- AuCuSn2 (P3m1): DFT-r2SCAN lattice constant a 4.255 Å, unit-cell parameter c 21.11 Å